Simulation summary

4H-SiC, Si-site vacancy neighboring a Ti atom occupying a Si lattice site, 4H polytype, charge -3, spin 1/2, on the hexagonal site of Si and the quasi-cubic site of Si, about C1 symmetry, nucleus: C with 4 Si at 1.88 to 1.91 Å, 2.92 Å from the atom with the most spin / PBEsol on HSE06 geometries / isotropic HFCC for ¹³C: 14.6 MHz / axial component b of the carbon-13 hyperfine tensor (A∥ = a + 2b): 3.43 MHz / integrated spin magnetization in the atom's Voronoi volume: 0.033 electrons
C [Fd-3m], O on C's site, charge -1, spin 1/2, about Cs symmetry, nucleus: C with 3 C at 1.46 to 1.48 Å, 2.94 Å from the atom with the most spin / r²SCAN on HSE06 geometries (remark: in a test radical the isotropic part was over 25% off the all-electron value) / isotropic HFCC for ¹³C: 76.4 MHz / axial component b of the carbon-13 hyperfine tensor (A∥ = a + 2b): 23.0 MHz